DFT results

[r2SCAN] Pt2Cu3Ag3 (R-3m), 2 + 2 superlattice: formation energy per atom = 0.0 eV/atom
[PET-OMAD-S (machine-learned potential)] RbScSe₂ (R3m): formation energy per atom = -1.6 eV/atom
[SCAN] ordered NbCo₂Al₀.₅Ga₀.₅ (P4/mmm), 1 + 1 superlattice: formation energy per atom = -0.5 eV/atom
[HSE06] HfZrB4 (P6/mmm), 1 + 1 superlattice: formation energy per atom = -1.1 eV/atom
[PBEsol] VWNi8 (Pmmm), 1 + 1 superlattice: formation energy per atom = -0.1 eV/atom
[r2SCAN] CaCoAuSiGe (P4̄m2), 2 + 2 superlattice (remark: doubtful): formation energy per atom = -0.4 eV/atom
[LDA] Y2InGaC2O2 (P3m1), 1 + 1 superlattice (remark: doubtful: it includes the strain energy of another functional's geometry): formation energy per atom = -1.4 eV/atom
[RPA@r2SCAN] NbRu2Al (P4/mmm): formation energy per atom = -0.6 eV/atom
[RPA@r2SCAN] NbSeSH (R3m), 1 + 1 superlattice: formation energy per atom = -0.9 eV/atom
[r2SCAN] TaAg (Cmme): formation energy per atom = 0.1 eV/atom
[r2SCAN] PdPtSi (P4/mmm), 2 + 2 superlattice: formation energy per atom = -0.7 eV/atom
[r2SCAN] ordered Cd₀.₅Zn₀.₂₅Hg₀.₂₅S (Pc), 2 + 2 superlattice: formation energy per atom = -0.7 eV/atom